Calculated properties

H at the Σ9 (114)[1-10] symmetric tilt grain boundary in fcc Rh, interstitial, 3.26 solute atoms per nm² | DFT-r2SCAN | shortest H-Rh contact: 1.79 Å | Q_Bader of solute H: -0.12 e | increase in normal expansion over the pure, solute-free grain boundary: 0.06 Å